Simulation summary

Formula & System & Theory & Remark & Shortest Ge-N distance [Å] & Ge-O distance [Å] \\
\hline
gaseous Ge(NH2)(dmamp)⁻ & doublet, rearranged, anion of: amido(1-dimethylamino-2-methyl-2-propoxo)germanium & ωB97X-D3(BJ) & the ion is at best metastable & 1.931 & 1.925 \\